| Crystal | Symmetry | Functional | Result |
|---|---|---|---|
| La₃RhGe | Pnma | r²SCAN | ΔHf -0.74 eV/atom |
| GdCu₄Al₈ | I4/mmm | r²SCAN | ΔHf -0.34 eV/atom |
| HfTiNbPd | P4mm | r²SCAN | real part of the dielectric function at 633 nm -9.0; imaginary permittivity ε″ at 633 nm 23 |
| K₅AmTaP₄ | Cc | r2SCAN+rVV10 | absolute local spin moment on Am including SOC 6.28 μ_B; total spin moment (SOC included) 6.85 μB per formula unit |